DFT results

1. rhombohedral Ru2RhAgAl4 (#166): SevenNet-0 (machine-learned potential) (remark: without LO-TO splitting) top zone-centre optical mode 295 cm-1
2. tetragonal Na2Au2TeSe (#99), pressurized to 1.5 GPa: PBEsol (remark: without LO-TO splitting) top zone-centre optical mode 186 cm-1
3. orthorhombic YGaN2 (#26): PET-OMat-S (machine-learned potential) (remark: without LO-TO splitting) top zone-centre optical mode 625 cm-1
4. orthorhombic MgCd2SSe2 (#44), biaxially strained by -3.6% in the (001) plane: LDA (remark: doubtful; without LO-TO splitting) top zone-centre optical mode 360 cm-1
5. trigonal Al3PAsSb (#156), under +1.5% shear between [0001] and [11-20]: PET-OMAD-S (machine-learned potential) (remark: without LO-TO splitting) top zone-centre optical mode 415 cm-1
6. Be3PBi (Pmm2): PET-OMat-S (machine-learned potential) (remark: without LO-TO splitting) top zone-centre optical mode 475 cm-1
7. hexagonal LaH2F (#191), [11-20] axis strained uniaxially by -1%: PBEsol (remark: without LO-TO splitting) top zone-centre optical mode 1139 cm-1
8. orthorhombic Pd3Nb2S8 (#55): PBE (remark: without LO-TO splitting) top zone-centre optical mode 383 cm-1